Crystal & Symmetry & System & Method & Remark & Result \\
\hline
Ba$_2$CaCu$_2$Tl$_2$O$_8$ & I4/mmm & +1.6% uniaxial strain along [100] & PBEsol & - & DOS within ~0.4 eV of E$_F$ 0.154 states/eV per atom; energy difference ΔE with respect to the unstrained lattice 1.251 meV/atom; uniaxial stress (tension positive) 1.989 GPa \\
V$_3$ZnN$_2$ & P6$_3$/mmc & - & PBEsol & - & DOS within ~0.4 eV of E$_F$ 0.592 states/eV per atom \\
Ti4Se5S3 & Pm & - & rVV10 & - & DOS within ~0.4 eV of E$_F$ 0.338 states/eV per atom \\
HfScIr$_2$ & P4$_2$/mmc & - & PBEsol & doubtful: the cells may differ in a second way, such as a distortion that only some of them made, so their differences needn't come from the stated change & DOS within ~0.4 eV of E$_F$ 0.692 states/eV per atom \\
NbWSe$_2$Te$_2$ & P3m1 & - & r²SCAN+rVV10 & doubtful: the average over energy may be far from the value at the Fermi level itself, and can even change the other way & DOS within ~0.4 eV of E$_F$ 0.438 states/eV per atom \\
Sr$_3$Ta$_2$TiO$_9$ & P-3m1 & - & TM & - & DOS within ~0.4 eV of E$_F$ 0.232 states/eV per atom \\
InAl$_2$NP$_2$ & P3m1 & - & r2SCAN & - & DOS within ~0.4 eV of E$_F$ 0.054 states/eV per atom \\
WRu$_6$Al$_5$ & Cmmm & - & MS-PBEl & - & DOS within ~0.4 eV of E$_F$ 0.513 states/eV per atom \\
Ba$_4$SbO$_6$ & R-3c & - & LDA & - & DOS within ~0.4 eV of E$_F$ 0.222 states/eV per atom \\
Ba$_4$BiO$_6$ & R-3c & +1.2% biaxial strain in the (10-10) plane & r²SCAN+D3(BJ)-ATM & - & DOS within ~0.4 eV of E$_F$ 0.235 states/eV per atom \\
InSnBi & Pnma & - & PBEsol & - & DOS within ~0.4 eV of E$_F$ 0.483 states/eV per atom \\
CoAgNi$_4$Al$_8$ & P2/m & - & PBEsol & - & DOS within ~0.4 eV of E$_F$ 0.345 states/eV per atom \\
Cu$_3$AgO$_4$ & Fmmm & - & HSE06 & doubtful: the average over energy may be far from the value at the Fermi level itself, and can even change the other way & DOS within ~0.4 eV of E$_F$ 0.327 states/eV per atom \\
WTiSSe$_3$ & C2/m & at 2 GPa & GFN1-xTB (tight binding) & - & DOS within ~0.4 eV of E$_F$ 0.771 states/eV per atom \\
Fe$_4$N$_3$ & I4/mmm & spins ferromagnetic & rMS-RPBEl & - & DOS within ~0.4 eV of E$_F$ 0.878 states/eV per atom; spin polarization around the Fermi energy -55.46 %; largest atomic spin magnetic moment 1.978 μB \\
Lu$_2$Co$_3$NiSi$_4$ & C222 & - & HISS & - & DOS within ~0.4 eV of E$_F$ 0.339 states/eV per atom \\
Ta$_2$NbMo$_3$ & I4/mmm & - & PBEsol & - & DOS within ~0.4 eV of E$_F$ 0.731 states/eV per atom \\
In$_3$Ga$_5$N$_5$As$_3$ & Pmm2 & - & HSE06 & - & DOS within ~0.4 eV of E$_F$ 0.047 states/eV per atom \\
SrRh$_6$Sn$_3$Bi & P-6m2 & - & r2SCAN & - & DOS within ~0.4 eV of E$_F$ 0.451 states/eV per atom \\
Ni2AgS4 & P2/m & at 6 GPa & mTASK & - & DOS within ~0.4 eV of E$_F$ 0.290 states/eV per atom \\
Sc$_2$Hf$_5$ZrN$_8$ & I4/mmm & - & PBEsol & - & DOS within ~0.4 eV of E$_F$ 0.282 states/eV per atom \\
W6Fe7 & R-3m & - & HSEsol & - & DOS within ~0.4 eV of E$_F$ 0.506 states/eV per atom; spin polarization around the Fermi energy 0.58 %; largest atomic spin magnetic moment 2.984 μB \\
Sr$_2$Mg$_2$ZnAu$_3$In$_4$ & Cm & - & PBEsol & - & DOS within ~0.4 eV of E$_F$ 0.389 states/eV per atom \\
Y$_3$Rh$_2$ZnAu$_2$ & Ama2 & +3% shear strain between [100] and [001] & BEEF-vdW & - & DOS within ~0.4 eV of E$_F$ 0.604 states/eV per atom \\